Computed values

orthorhombic Ti3VIr2 in Pmmm, orthorhombic
functional: r²SCAN
magnetic moment: 0.00 μB/atom

monoclinic LiGaVO4 in C2/m, monoclinic
functional: r²SCAN+U
hole mass (along c): 1.6 m_e
hole mass (along b): 4.7 m_e
hole mass (normal to the bc plane): 19 m_e

orthorhombic BaGaO(BO3) in Pccn, orthorhombic
functional: r²SCAN
volume: 15.7 Å³/atom

Cu6MnWSe8 in P-4m2
functional: r²SCAN
elastic constant (C11): 64.7 GPa
elastic constant (C12): 24.2 GPa
elastic constant (C13): 21.2 GPa
elastic constant (C33): 72.9 GPa
elastic constant (C44): 19.7 GPa
elastic constant (C66): 20.5 GPa

tetragonal Fr4Ca3H10 in I4/mmm, tetragonal
functional: r²SCAN shifted to the HSE06 gap
refractive index at long wavelengths: 1.80
electronic permittivity: 3.25
refractive index at 589 nm: 1.86
birefringence at long wavelengths: 0.001
birefringence at 589 nm: 0.003
Abbe number: 20

tetragonal TlH2AsO4 in I-42d, tetragonal
functional: r²SCAN
electrons per atom (filled shells, As 4s): 0.6
band centre from the valence band top (filled shells, As 4s): -8.88 eV
electrons per atom (filled shells, As 4p): 1.2
band centre from the valence band top (filled shells, As 4p): -4.80 eV
electrons per atom (filled shells, O 2p): 4.9
band centre from the valence band top (filled shells, O 2p): -2.61 eV

hexagonal K3As in P63/mmc, hexagonal
functional: r²SCAN+rVV10
computed band gap: 0.50 eV

rhombohedral Li3Ag3ZnF8 in R-3m, rhombohedral
functional: HSE06
computed band gap: 3.87 eV

orthorhombic SrYSi3 in Cmcm, orthorhombic
functional: r²SCAN
resistivity times mean free path along worst axis: 37.6 ×10⁻¹⁶ Ω m²

monoclinic Ge(NH2)2F2 in C2/m, monoclinic
functional: r²SCAN+rVV10
distance to the next valence band: 0.95 eV

rhombohedral Y4Ti3GeO14 in R-3m, rhombohedral
functional: r²SCAN
electron density of states mass: 1.9 m_e
effective density of conduction states at 300 K: 6.7e+19 per cm³
distance to the next conduction band: 0.03 eV
hole mass: 1.3 m_e
hole density of states mass: 2.7 m_e
effective density of valence states at 300 K: 1.1e+20 per cm³

trigonal Ti10CSb6 in P-31m, trigonal
functional: r²SCAN
interband ε2 (3 eV): 13
interband ε2 (5 eV): 12

triclinic MgNiP2O7 in P-1, triclinic
functional: HSE06
computed band gap: 5.12 eV

orthorhombic LaRu2P in Cmcm, orthorhombic
functional: r²SCAN
states at the Fermi level per eV per atom of its element (La 5d): 0.28
states at the Fermi level per eV per atom of its element (La 4f): 0.062
states at the Fermi level per eV per atom of its element (Ru 4d): 0.53
states at the Fermi level per eV per atom of its element (P 3p): 0.14

K3Y2ScO6 in C2/m
functional: r²SCAN
mean Bader basin volume (K): 18.0 Å³
mean Bader basin volume (Y): 12.6 Å³
mean Bader basin volume (Sc): 8.8 Å³
mean Bader basin volume (O): 15.8 Å³

rhombohedral CuCo2O4 in R3m, rhombohedral
functional: r²SCAN+U
computed band gap: 0.00 eV
expt.: CuCo2O4 (spinel, Fd-3m): optical gap = 1.38 eV (powder, direct transition, 32 nm crystallites, diffuse reflectance)

Fr2AgCl4 in P4/mmm
functional: r²SCAN+rVV10
sizes of spin moments (with spin-orbit coupling, Ag): 0.37 μB

AgMg(SO4)2 in P21/c
functional: r²SCAN
Neel temperature: 31 K
mean field temperature: 74 K
Curie Weiss temperature: -74 K
magnon bandwidth: 38 meV
fastest magnon speed: 25 km/s

monoclinic SrEu2UO6 in P21/c, monoclinic
functional: r²SCAN
sizes of spin moments (with spin-orbit coupling, Eu): 6.34 μB
sizes of spin moments (with spin-orbit coupling, U): 0.76 μB
net spin moment (with spin-orbit coupling): 13.90 μB per formula unit

KPd2Se3 in R-3m
functional: HSE06
computed band gap: 1.20 eV

Nd5Co2O12 in P1
functional: HSE06
remark: 4f levels left out
computed least direct gap: 1.85 eV

orthorhombic Nb5Ni in Cmmm, orthorhombic
functional: r²SCAN
remark: metallic, and in good metals electrons carry most of the heat
bulk over shear modulus: 3.42
longitudinal sound speed: 5.41 km/s
transverse sound speed: 2.48 km/s
mean sound speed: 2.80 km/s
Debye temperature: 325 K
minimum lattice thermal conductivity: 0.88 W/(m K)

tetragonal MgNiRh2 in I-4m2, tetragonal
functional: r²SCAN
mean interband ε2 from 800 to 2500 nm: 65

monoclinic K2MnP2O7 in P21/c, monoclinic
functional: r²SCAN+U
gap slope with pressure: -15.6 meV/GPa
computed gap slope with log volume: 0.94 eV
computed least direct gap slope with log volume: 0.90 eV
log moment slope with log volume: 0.01
hydrostatic bulk modulus: 60.1 GPa